Simulation summary

Crystal; Symmetry; System; Functional; Remark; Result
triclinic ordered Lu2Se2.5S0.5; P-1, #2; -; PET-MAD-S 1.6 (machine-learned potential); -; B0 51 GPa
orthorhombic AuPdRhZr; Pmmm, #47; -; r2SCAN+SOC; -; mean atomic volume 16.2 Å³/atom
cubic ZnCuRhY; F-43m, #216; -; PBEsol; -; formation energy per atom -0.33 eV per atom
trigonal ordered InP0.25As0.75; P3m1, #156; -; BEEF-vdW; -; lowest zone-center optical phonon frequency (negative if imaginary) 32.19 cm^-1
LaRh2NiB; P4/mmm; -; PBEsol; -; B0 175 GPa
tetragonal PdRh2Si2; P4/mbm, #127; -; SevenNet-0 (machine-learned potential); -; "polycrystalline shear modulus in the Voigt-Reuss-Hill approximation 34.59 GPa; VRH Young's modulus 98.29 GPa; elastic stiffness coefficient c11 249.6 GPa; elastic stiffness coefficient c12 209.0 GPa; elastic stiffness coefficient c13 172.1 GPa; elastic stiffness coefficient c33 256.9 GPa"
Hf3Bi; Pm-3n; on the lattice of Nb3Bi; PBEsol; -; average DOS within approximately ±0.2 eV of the Fermi level 1.093 states/eV per atom
orthorhombic YMg5; Cmmm, #65; sheared by +3.6% between the [001] and [100] axes; revTPSS; -; "average DOS within approximately ±0.2 eV of the Fermi level 0.589 states/eV per atom; total energy per atom referenced to zero strain 3.304 meV/atom; shear stress 1.228 GPa"
orthorhombic Ga6PtRhLa2; Amm2, #38; -; rev-vdW-DF2; -; average DOS within approximately ±0.4 eV of the Fermi level 0.506 states/eV per atom
Fr2NaGaF6; Fm-3m; -; PET-MAD-S 1.6 (machine-learned potential); -; lowest zone-center optical phonon frequency (negative if imaginary) 36.61 cm^-1
TaNb2Si3C6; P3m1; on the lattice of TaTi2Si3C6; rMS-RPBEl; -; average DOS within approximately ±0.4 eV of the Fermi level 0.287 states/eV per atom
monoclinic GaZnAgSe3; Cm, #8; -; r2SCAN; -; mean atomic volume 24.2 Å³/atom
cubic Cu3Ge; Pm-3m, #221; -; vdW-DF3-opt2; -; "average DOS within approximately ±0.2 eV of the Fermi level 0.325 states/eV per atom; mean carrier speed at the Fermi energy 9.701 10⁵ m/s"
fluorite-type CoSi2; Fm-3m, #225; -2% uniaxial strain parallel to [111]; WC; -; "average DOS within approximately ±0.2 eV of the Fermi level 0.340 states/eV per atom; mean carrier speed at the Fermi energy 7.450 10⁵ m/s"
hexagonal BiAgMg; P6_3mc, #186; -; r2SCAN; without LO-TO splitting; highest phonon wavenumber at q = 0 (without LO–TO splitting) 172 cm^-1
monoclinic AgKO2; C2/m, #12; -; MS-PBEl; -; mean atomic volume 17.6 Å³/atom